Simulation summary

Task: estimate the PBE result for neutral V_O (site 1 of 4) in BaSrTi2O6 (P4mm) (30-site supercell) (remark: doubtful: the moment doesn't fit the electron count, so bands are partly filled on this k-mesh).
Answer: theoretical widest band gap in the vicinity of the Fermi level 1.896 eV and theoretical ε(lowest unoccupied) − ε(highest occupied) 0.000 eV
Experiment gives Ba0.5Sr0.5TiO3 (alloy, Pm-3m) an optical gap of 3.05 eV (film, spin-coated at 5500 rpm on Si(100), annealed 850 C, reflectance Tauc plot).

Q: What does PBEsol give for the (10-10) surface of B4 MgSe (t_film = 14.6 Å)?
A: The E_vac − E_CBM is 3.71 eV.